Computed values

* rhombohedral SrCeN$_{2}$ [R$\bar{3}$m]: HSE formation energy -1.4 eV atom⁻¹